Simulation summary

With r2SCAN+rVV10, we obtain for the reaction Sn(Me2amd)2* + F* + H(Me2amd)(g) → Sn(Me2amd)3* + HF(g) (Me2amd = N,N'-dimethylacetamidinate) at a top Sn atom (originally bonded to 5 O and 1 F) on rutile-structured SnO₂(110) after surface fluorination to 9.3 F/nm² (1.29 nm² cell) (remark: not checked against measurements; a state may be metastable; crowded by its periodic images; sensitive to the slab's thickness) a ligand uptake energy (negative = exothermic) of 1.93 eV.